Computed values

a freestanding Hf0.5Zr0.5O2 membrane with (112) faces and 8 cation layers, derived from the tetragonal P42/nmc polymorph (indices defined for lattice constants 3.6, 3.6, 5.2 Å, hafnium and zirconium occupying alternate planes, double-sided adsorption with 3 HCl per side in a 37 Å² cell) was studied in r²SCAN+rVV10 (remark: not checked against measurements; it may have no barrier to the lower form; only metastable), where its mean bond length of Cl bound to 1 cation (at the surface) equals 2.60 Å, its mean Bader charge of Cl bound to 1 cation (at the surface) equals -0.67 e, its mean bond length of Cl bound to 3 cations (at the surface) equals 2.71 Å, its mean Bader charge of Cl bound to 3 cations (at the surface) equals -0.68 e, its mean bond length of O bound to 3 cations (at the surface) equals 2.07 Å and its mean Bader charge of O bound to 3 cations (at the surface) equals -1.29 e.
Within r²SCAN+rVV10, a freestanding HfO2 membrane with (010) faces and 6 cation layers, derived from the monoclinic P21/c polymorph (HCl coverage of 2 per 26 Å² on each side) (remark: not checked against measurements) is found to have a mean bond length of Cl bound to 1 cation (at the surface) of 2.47 Å, a mean Bader charge of Cl bound to 1 cation (at the surface) of -0.66 e, a mean bond length of Cl bound to 2 cations (at the surface) of 2.59 Å, a mean Bader charge of Cl bound to 2 cations (at the surface) of -0.66 e, a mean bond length of O bound to 3 cations (at the surface) of 2.10 Å and a mean Bader charge of O bound to 3 cations (at the surface) of -1.29 e.